{"compound": "RbF₂", "space_group": "#12", "method": "r2SCAN+rVV10", "magnetization M [μB per atom]": 0.0}
{"compound": "Pt₃Cs₂Te₂Se₂", "space_group": "#42", "method": "GGA-PBE", "magnetization M [μB per atom]": 0.0}
{"compound": "PoSe2", "space_group": "R-3m", "method": "r2SCAN+rVV10", "magnetization M [μB per atom]": 0.0}
{"compound": "LiSbN2", "space_group": "Pmc21", "method": "r2SCAN+rVV10", "magnetization M [μB per atom]": 0.0}
{"compound": "InKH₄", "space_group": "#88", "method": "r2SCAN+rVV10", "magnetization M [μB per atom]": 0.0}
{"compound": "Ga₂InAsTe₃", "space_group": "#8", "method": "r2SCAN+rVV10", "magnetization M [μB per atom]": 0.0}
{"compound": "rhombohedral barium cerate", "method": "r²SCAN", "magnetization M [μB per atom]": 0.0}
{"compound": "sodium bismuth titanate (NaBiTi₂O₆)", "space_group": "#6", "method": "GGA-PBEsol", "magnetization M [μB per atom]": 0.0}
{"compound": "SnZr₂B₂", "space_group": "#166", "method": "r²SCAN", "magnetization M [μB per atom]": 0.0}
{"compound": "hafnium monohydride (HfH)", "space_group": "#160", "method": "r²SCAN", "magnetization M [μB per atom]": 0.0}
{"compound": "wurtzite AlP", "space_group": "P63mc", "method": "r²SCAN", "magnetization M [μB per atom]": 0.0}
{"compound": "YNiPt4", "space_group": "P-6m2", "method": "r²SCAN", "magnetization M [μB per atom]": 0.0}
{"compound": "AuBa₂P₇", "space_group": "#11", "method": "r2SCAN+rVV10", "magnetization M [μB per atom]": 0.0}
{"compound": "YNaGeS₄", "space_group": "#4", "method": "r²SCAN", "magnetization M [μB per atom]": 0.0}
{"compound": "BeMg₂La₂Si₃", "space_group": "#38", "method": "r²SCAN", "magnetization M [μB per atom]": 0.0}
{"compound": "vacancy-ordered double perovskite thallium zirconium chloride", "space_group": "#225", "method": "vdW-DF-cx", "magnetization M [μB per atom]": 0.0}
{"compound": "Mo3Se2S4", "space_group": "Amm2", "method": "r²SCAN", "magnetization M [μB per atom]": 0.0}
{"compound": "AlAuPd", "space_group": "#123", "method": "r²SCAN", "magnetization M [μB per atom]": 0.0}
{"compound": "κ-AlCo₃C", "method": "r²SCAN", "magnetization M [μB per atom]": 0.6}
{"compound": "Nb₂BiYO₈", "space_group": "#5", "method": "r2SCAN+rVV10", "magnetization M [μB per atom]": 0.0}
{"compound": "ScAgSe₂", "space_group": "#113", "method": "r²SCAN", "magnetization M [μB per atom]": 0.0}
{"compound": "YSiH", "space_group": "I41/amd", "method": "r²SCAN", "magnetization M [μB per atom]": 0.0}
{"compound": "GaAg₂LaS₄", "space_group": "#23", "method": "HSE", "magnetization M [μB per atom]": 0.0}
{"compound": "RhLa₂O₂", "space_group": "#139", "method": "r²SCAN", "remark": "the magnetic order is undecided", "magnetization M [μB per atom]": 0.0}